{"compound": "In₂TeSe", "space_group": "No. 8", "system": "two-dimensional crystal, 4-layer", "method": "r²SCAN+D3(BJ)", "remark": "doubtful", "VBM depth below vacuum [eV]": 5.4}
{"compound": "(100) SrNbNO₂ surface", "space_group": "No. 108", "system": "5.5 Å slab", "method": "DFT-HSE06", "VBM depth below vacuum [eV]": 5.1}
{"compound": "NiF3", "space_group": "R-3", "system": "(11-20) surface, 12.0 Å film", "method": "DFT-HSE06", "VBM depth below vacuum [eV]": 10.1}
{"compound": "K2Hg2AsSb", "space_group": "P3m1", "system": "(11-20) surface, 9.3 Å film", "method": "DFT-r2SCAN", "VBM depth below vacuum [eV]": 4.0}
{"compound": "SrZnAsF", "space_group": "P4/nmm", "system": "(100) surface, 6.1 Å film", "method": "DFT-HSE06", "VBM depth below vacuum [eV]": 3.9}
{"compound": "Sb₂SSeTe", "space_group": "No. 12", "system": "two-dimensional crystal, 2-layer", "method": "rVV10", "VBM depth below vacuum [eV]": 5.2}
{"compound": "CuB₂C₈N₈", "space_group": "No. 12", "system": "two-dimensional crystal, 1L", "method": "SOGGA", "VBM depth below vacuum [eV]": 8.7}
{"compound": "(112̄0) Ga₃B₂P₃Sb₂ surface", "space_group": "No. 160", "system": "7.5 Å slab", "method": "r²SCAN+SOC", "VBM depth below vacuum [eV]": 5.0}
{"compound": "(001) KHgS surface", "space_group": "No. 12", "system": "21.3 Å slab", "method": "DFT-PBEsol", "VBM depth below vacuum [eV]": 3.0}
{"compound": "(010) YO₂ surface", "space_group": "No. 12", "system": "5.6 Å slab", "method": "LAK", "VBM depth below vacuum [eV]": 3.9}
{"compound": "Cd2STe", "space_group": "R3m", "system": "(11-20) surface, 4.4 Å film", "method": "DFT-HSE06", "VBM depth below vacuum [eV]": 6.2}
{"compound": "CoSbS₃", "space_group": "No. 12", "system": "two-dimensional crystal, 2-layer", "method": "r²SCAN+rVV10", "VBM depth below vacuum [eV]": 5.2}
{"compound": "SrAu2SnS4", "space_group": "I222", "system": "(100) surface, 6.5 Å film", "method": "vdW-DF2", "VBM depth below vacuum [eV]": 6.1}
{"compound": "CsHg₂GaSe₄", "system": "thin (001)-oriented layer, thickness: approx. 9 Å, indexing: ordered cell, substitution: Cu for outermost Hg", "method": "DFT-r2SCAN", "VBM depth below vacuum [eV]": 5.7}
{"compound": "(001) Pb₂CdTe₃ surface", "space_group": "No. 71", "system": "13.2 Å slab", "method": "HISS", "VBM depth below vacuum [eV]": 5.0}
{"compound": "(112̄0) BaCuTeO₆ surface", "space_group": "No. 149", "system": "10.3 Å slab", "method": "DFT-r2SCAN", "VBM depth below vacuum [eV]": 6.9}